Calculated properties

[DFT-PBEsol] tetragonal Cd1 Cu2 Pb1 S4 [I-42m, #121]: elastic modulus C33 = 84.78 GPa, elastic modulus C44 = 27.23 GPa, isotropic Poisson ratio (VRH) = 0.362, aggregate compressional wave velocity VP = 4.160 km s⁻¹, transverse acoustic velocity vT in polycrystalline form = 1.935 km s⁻¹, Debye temperature ΘD from the average sound velocity = 233.2 K
[WC] cubic Cu2 In1 [Fd-3m, #227]: volume = 14.5 A^3/atom
[rVV10] Sn2S3Se [P-3m1]: volume = 24.5 A^3/atom
[DFT-PBEsol] tetragonal Hf1 P2 Ta3 [I4mm, #107]: volume = 16.1 A^3/atom
[DFT-r2SCAN] orthorhombic Al2 Ga1 In3 P6 [Pmm2, #25]: E_form = -0.50 eV per atom
[DFT-HSE06] orthorhombic V1 W1 [Amm2, #38], on the lattice of TiW (remark: doubtful): D(E) averaged from about 0.2 eV below to about 0.2 eV above EF = 1.001 states/eV per atom
[DFT-r2SCAN] rhombohedral Cu3 Ge1 Sr2 [R-3m, #166] (remark: without LO-TO splitting): highest optical phonon frequency at Γ = 163 cm-1
[PET-OMat-S (machine-learned potential)] FeGeF6 [R-3]: Hill-averaged shear modulus GH = 23.37 GPa, Young's modulus (Voigt–Reuss–Hill average) = 52.43 GPa, elastic modulus C11 = 48.12 GPa, elastic modulus C12 = -8.26 GPa, elastic modulus C13 = 22.09 GPa, elastic modulus C33 = 69.35 GPa
[DFT-r2SCAN] tetragonal Ca1 Rh2 Sc1 [P4/mmm, #123], on the lattice of CaYRh2: ⟨dNN⟩ = 2.891 Å, Sc-site bond length averaged over the 8 nearest neighbours = 2.821 Å
[DFT-r2SCAN] tetragonal Cu2 I4 Zn1 [P-42m, #111]: E_form = -0.55 eV per atom
[PET-OMat-S (machine-learned potential)] orthorhombic Ir2 Rh1 Zn1 [Pmm2, #25]: minimum optical phonon frequency ω_min at the Γ point (imaginary modes negative) = 109.4 cm-1
[DFT-PBEsol] orthorhombic B2 Ni1 Ti2 [Cmmm, #65] (remark: without LO-TO splitting): highest optical phonon frequency at Γ = 844 cm-1
[TASK] tetragonal C1 Ga4 O4 [I-4, #82], +1.5% uniaxial strain along [110], other dimensions held: calculated min. direct gap = 3.526 eV
[DFT-PBEsol] tetragonal Cu1 Hf1 Rh1 Si2 [I-4m2, #119]: elastic modulus C33 = 306.1 GPa, elastic modulus C44 = 84.29 GPa, direction-averaged Drude plasma frequency = 3.579 eV, unscreened plasma energy in the basal plane = 3.461 eV, c-axis unscreened plasma energy = 3.805 eV, directionally averaged resistivity–mean free path product = 16.72 10⁻¹⁶ Ω m²
[DFT (LDA)] trigonal Ca1 O6 Os1 Ru1 [P312, #149]: maximum site-projected spin moment = 0.001 μB
[DFT-HSE06] tetragonal Cd1 K2 S4 Sn1 [I-4, #82], at 0.5 GPa: calculated band gap Eg = 2.80 eV; vs measured: Cd1 K2 S4 Sn1 (monoclinic) at ambient pressure: band gap = 2.2 eV